Calculated properties

Task: estimate the a mean-field microkinetic model on rev-vdW-DF2 (worse than guessing on published processes) result for the thermal ALD cycle RuH₂(PF₃)₄ / purge / NH₃ / purge for Ru on Ru(0001) (doses: 10 Pa for 2 s then 100 Pa for 10 s, with 5 s purges) (remark: this model missed its lab check; no growth of Ru; that may be false, as this functional puts deposition too far uphill).
Answer: net Ru growth per cycle at 100 °C 0.15 atoms/nm²